Computed values

- m-hafnium(IV) oxide, defect pair of H in an interstitial position and H in an interstitial position, spin state with total moment 1 μB for defect charge +1 and 0 μB for defect charge 0, metastable form of the defect at charge 0: DD-r²SCAN (remark: one charge is never the lowest (negative U)) trap level Et − Ev (0/+1) 6.01 eV, trap depth Ec − Et (0/+1) 0.57 eV